First-principles data

crystal & symmetry & case & functional & result \\
\hline
Rh$_2$Si & Pnma & - & r2SCAN & r2SCAN square-wire resistivity ρ (w = 8 nm, T = 300 K, any SOC correction included) 54.1 uOhm cm; Drude relaxation time at room temperature (r2SCAN, with any spin-orbit correction) 9.3 fs; r2SCAN Ziman electron-phonon resistivity at 77 K, SOC-corrected where applicable 8.01 uOhm cm; unscreened free-carrier plasma energy (r2SCAN meta-GGA, any SOC correction included) 3.13 eV; (1/ρ)(dρ/dT) of the phonon-limited resistivity at room temperature in r2SCAN with any SOC correction 0.368 % per K; ratio of worst-direction to best-direction resistivity in r2SCAN, after any SOC correction 1.50 \\
cadmium gallate (CdGa$_2$O$_4$) & R3m & temperature: 300 & Boltzmann equation in PET-MAD, on a structure that the potential relaxed and DFT didn't & fractional contribution of the wave-like channel to κ$_{ph}$ at room temperature from the BTE using a machine-learning potential (MLP) 28.00 %; four-phonon scattering rate normalized to the total rate for heat-carrying phonons at room temperature (BTE with MLP force constants) 13.0 %; mean free path above which phonons carry half of the heat at room temperature (Boltzmann transport, machine-learned potential) 4.9 nm; lattice thermal conductivity along the a axis at room temperature from the Boltzmann transport equation with a machine learning interatomic potential 1.81 W m⁻¹ K⁻¹; MLIP-BTE κ$_l$ ∥ b at room temperature 1.81 W m⁻¹ K⁻¹; κ$_L$ along c at room temperature (MLIP-BTE) 2.22 W m⁻¹ K⁻¹ \\